CaCuAu₄Zn₂ (space group No. 166) / r²SCAN / G-modulus 22.9 GPa / tensile modulus 62.8 GPa / Poisson's ratio (μ) 0.37 / density 11.7 g/cm3 / bulk modulus under hydrostatic loading 74.3 GPa / universal anisotropic index 3.3
V4Au2CN (space group P-3m1) / r²SCAN / unscreened Drude plasma energy 3.57 eV / lowest unscreened intraband plasma energy over electric-field directions 3.23 eV / energy of the lowest-lying plasmon 12.08 eV / solar absorptance at zero transmittance 39 % / daylight transmittance of a 10 nm film 15 % / energy width ΔE of the hyperbolic window 0.00 eV
Cu₅AuZn₆ (space group No. 65) / r²SCAN / 3d-projected local density of states at the Fermi level per eV per copper atom 0.067 / 5d-projected local density of states at the Fermi level per eV per gold atom 0.057 / 3d-projected local density of states at the Fermi level per eV per zinc atom 0.006
Zr₄CoP (space group No. 124) / r²SCAN / zz component of the Zr electric-field-gradient tensor in its principal axis system 4.84 ×10²¹ V/m² / zirconium electric field gradient (EFG) asymmetry parameter 0.53 / magnitude of the Zr quadrupole coupling constant 20.6 MHz / highest Zr NQR frequency 5.89 MHz / zz component of the Co electric-field-gradient tensor in its principal axis system -0.87 ×10²¹ V/m² / cobalt electric field gradient (EFG) asymmetry parameter 0.00
SrCa₂Mg (space group No. 99) / r²SCAN / average atomic basin volume of strontium from Bader analysis 29.1 Å^3 / average atomic basin volume of calcium from Bader analysis 37.4 Å^3 / average atomic basin volume of magnesium from Bader analysis 57.7 Å^3
MnCuAuZn (space group No. 216) / r2SCAN + SOC / spin contribution to the magnetization 0.84 T
YbAgAuSi₂ (space group No. 119) / r²SCAN / DOS at EF 0.42 per eV per atom
Mg₅Au₂In₄ (space group No. 55) / r²SCAN / mean Bader effective charge QB of Mg 1.54 e / mean Bader effective charge QB of Au -2.01 e / mean Bader effective charge QB of In -0.92 e
Zr3ZnN (space group Cmcm) / r²SCAN / occupation n_4d per Zr atom 3.0 / band center ε_4d − EF of occupied Zr states -1.97 eV / occupation n_3d per Zn atom 9.9 / band center ε_3d − EF of occupied Zn states -7.18 eV / occupation n_2p per N atom 4.1 / band center ε_2p − EF of occupied N states -4.87 eV
RbFeSe₂ (space group No. 15) / r2SCAN+rVV10 / zz component of the Se electric-field-gradient tensor in its principal axis system -10.8 ×10²¹ V/m² / selenium electric field gradient (EFG) asymmetry parameter 0.37
NiAl2Cr3S8 (space group R3m) / HSE06 / calculated band gap 1.57 eV
Ba(PF₆)F (space group No. 2) / r²SCAN / elastic stiffness C44 16.9 GPa / elastic stiffness C55 13.4 GPa / elastic stiffness C66 11.3 GPa / elastic stiffness C14 0.1 GPa / elastic stiffness C15 -2.5 GPa / elastic stiffness C16 -2.6 GPa
Cu2Se3 (space group Fdd2) / r²SCAN / density 5.71 g/cm3
Tl₂HgNpBr₆ (space group No. 146) / HSE06 / calculated smallest direct gap 2.28 eV
Cu₂AuAsS₄ (space group No. 121) / r²SCAN / 3d-projected local density of states at the Fermi level per eV per copper atom 0.008 / 5d-projected local density of states at the Fermi level per eV per gold atom 0.005 / 4s-projected local density of states at the Fermi level per eV per arsenic atom 0.001 / 4p-projected local density of states at the Fermi level per eV per arsenic atom 0.00 / 3p-projected local density of states at the Fermi level per eV per sulfur atom 0.007
Ba₂MgMo₄O₁₀(SeO₃)₄ (space group No. 1) / HSE06 / calculated band gap 1.97 eV